SrPdCl4 [I4/mcm] / r²SCAN+rVV10 / density 3.72 g/cm³ / energy above competing phases 34 meV/atom / cohesive energy 3.73 eV/atom